| crystal | symmetry | case | method | remark | highest zone-center phonon [cm-1] |
|---|---|---|---|---|---|
| SbS | P3̄m1, #164 | applied [112̄0]–[0001] shear of +0.75% | rVV10 | without LO-TO splitting | 256 |
| Ba₂AgAs | Fm3̄m, #225 | - | PBEsol+D3 | without LO-TO splitting | 109 |
| montroydite (HgO) | Pnma | - | PBEsol+D3(BJ) | doubtful: it relaxed to a cell whose proportions differ from the given one's by over 8%; without LO-TO splitting | 455 |
| Sc₃Cu₂Zn | P4/mmm, #123 | -1% axial strain in the [110] direction | r2SCAN meta-GGA | without LO-TO splitting | 238 |
| MgCdHgZnS4 | Pm | - | DFT (PBEsol) | without LO-TO splitting | 350 |
| GeSi₈C | R3m, #160 | - | PET-OMat-S (machine-learned potential) | without LO-TO splitting | 731 |
| BaCu₂As₂ | P4/nmm, #129 | - | PET-OMAD-S (machine-learned potential) | without LO-TO splitting | 189 |
| Cd₃HgSTe₃ | R3m, #160 | - | r2SCAN meta-GGA | without LO-TO splitting | 262 |
| ZrCu2Zn | Fm-3m | - | HSE12 | without LO-TO splitting | 223 |
| RbPtO₆I | P312, #149 | - | DFT (PBEsol) | without LO-TO splitting | 645 |
| NaMoTl₂F₆ | Fm3̄m, #225 | - | SevenNet-0 (machine-learned potential) | without LO-TO splitting | 482 |
| ZrVN₂ | P6̄, #174 | - | DFT (PBEsol) | without LO-TO splitting | 714 |